[rev-vdW-DF2] tetragonal PbSnO2 (space group P4mm, tetragonal), under biaxial strain of +3.6% in the (001) plane, other dimensions fixed (remark: without LO-TO splitting): top optical phonon = 365 cm-1